DFT results

When C12H12CuN2O6 in Cc is calculated with r²SCAN+rVV10, the shear modulus is 10.0 GPa, the Young's modulus is 27.2 GPa, the Poisson ratio is 0.36, the density is 1.78 g/cm³, the hydrostatic bulk modulus is 22.7 GPa and the universal anisotropy index is 6.5.

When Ba2ZnIn2 in C2/m is calculated with r2SCAN meta-GGA, the shear modulus is 14.8 GPa, the Young's modulus is 37.6 GPa, the Poisson ratio is 0.27, the density is 5.57 g/cm³, the hydrostatic bulk modulus is 27.3 GPa and the universal anisotropy index is 0.40.

We ran r2SCAN meta-GGA on YGaSi in I41md and found that its shear modulus is 57.3 GPa, its Young's modulus is 143 GPa, its Poisson ratio is 0.25, its density is 5.25 g/cm³, its hydrostatic bulk modulus is 91.8 GPa and its universal anisotropy index is 0.33.

We ran r2SCAN meta-GGA on BaCaAl in I4mm and found that its shear modulus is 13.4 GPa, its Young's modulus is 32.7 GPa, its Poisson ratio is 0.22, its density is 2.99 g/cm³, its hydrostatic bulk modulus is 19.7 GPa and its universal anisotropy index is 0.90.

We ran r2SCAN meta-GGA on Sc2SbSe in P-6m2 and found that its shear modulus is 46.7 GPa, its Young's modulus is 116 GPa, its Poisson ratio is 0.24, its density is 5.15 g/cm³, its hydrostatic bulk modulus is 73.8 GPa and its universal anisotropy index is 0.35.

We ran r²SCAN+rVV10 on CaMgP2Se6 in R3 and found that its shear modulus is 15.7 GPa, its Young's modulus is 39.0 GPa, its Poisson ratio is 0.24, its density is 3.92 g/cm³, its hydrostatic bulk modulus is 20.8 GPa and its universal anisotropy index is 2.8.

When CuAl2Cr3Se8 in R3m is calculated with r2SCAN meta-GGA, the shear modulus is 39.4 GPa, the Young's modulus is 101 GPa, the Poisson ratio is 0.29, the density is 5.20 g/cm³, the hydrostatic bulk modulus is 79.1 GPa and the universal anisotropy index is 0.30.

When Ti3WC4 in I4/mmm is calculated with r2SCAN meta-GGA, the shear modulus is 226 GPa, the Young's modulus is 542 GPa, the Poisson ratio is 0.20, the density is 7.71 g/cm³, the hydrostatic bulk modulus is 301 GPa and the universal anisotropy index is 0.05.

When C7H11KO9S in P-1 is calculated with r²SCAN+rVV10, the shear modulus is 7.9 GPa, the Young's modulus is 21.1 GPa, the Poisson ratio is 0.33, the density is 1.85 g/cm³, the hydrostatic bulk modulus is 18.6 GPa and the universal anisotropy index is 1.3.

We ran r2SCAN meta-GGA on TiRu6Al5 in Cmmm and found that its shear modulus is 114 GPa, its Young's modulus is 291 GPa, its Poisson ratio is 0.28, its density is 8.12 g/cm³, its hydrostatic bulk modulus is 223 GPa and its universal anisotropy index is 0.06.

We ran r2SCAN meta-GGA on DyPdGa2 in Cmcm and found that its shear modulus is 55.2 GPa, its Young's modulus is 142 GPa, its Poisson ratio is 0.28, its density is 9.32 g/cm³, its hydrostatic bulk modulus is 108 GPa and its universal anisotropy index is 0.45.

When LaNiPdSbAs in P4/nmm is calculated with r2SCAN meta-GGA, the shear modulus is 43.1 GPa, the Young's modulus is 114 GPa, the Poisson ratio is 0.33, the density is 8.38 g/cm³, the hydrostatic bulk modulus is 111 GPa and the universal anisotropy index is 0.02.